DFT results

| compound | symmetry | case | method | incompressibility [GPa] |
|---|---|---|---|---|
| NbMoC2 | R-3m | - | DFT (PBE) | 318 |
| Ni₂In₃Sn | Fmm2, no. 42 | - | r2SCAN meta-GGA | 93 |
| CrCoPt₂ | P4/mmm, no. 123 | - | r2SCAN meta-GGA | 198 |
| TbCuGa | Pnma | - | DFT (PBE) | 79 |
| LaTeI | Pnma, no. 62 | NSP calculation | r2SCAN+rVV10 | 42 |
| Na2PdAs2 | P21/c | - | r2SCAN+rVV10 | 63 |
| SmNi₃Ge₂ | P6/mmm, no. 191 | - | DFT (PBE) | 130 |
| BaMg₄Ge₃ | P4/mmm, no. 123 | - | r2SCAN meta-GGA | 52 |